First-principles data

According to r²SCAN, Sc$_3$Pd$_2$AuIn$_3$ (space group P$\bar{6}$2m) has an interband ε$_2$ at 3 eV of 13 and an interband ε$_2$ at 5 eV of 7.9.